At the r2SCAN+rVV10 level, the etch step (*CH2)(*O)2SiF + H(g) → (*O)2SiF• + *CH3 (H• breaking the Si-C back bond, from the C side; CH2 in place of one of the site's O neighbours) on α-cristobalite SiO2(101) with 4.9 single silanols per nm² (1.63 nm² cell) (remark: not checked against measurements) shows an adsorption energy before reaction (negative if bound) of -0.08 eV.
According to HSE06-D3(BJ)//r2SCAN+rVV10, the etch step (*Si)2(*SiF)Si• + HCl(g) → (*Si)2(*SiF)SiCl + H(g) (the dangling bond taking Cl from HCl) on Si(100)(2×1) with two F atoms per dimer (one on each Si) (simulation cell of 1.18 nm²) (remark: not checked against measurements) has an adsorption energy before reaction (negative if bound) of -0.30 eV, a reaction energy (from the separated reactants to the separated products) of 0.38 eV, a reaction energy (from the separated reactants to the adsorbed products, before desorption) of 0.37 eV and a desorption energy of the gaseous product of 0.01 eV.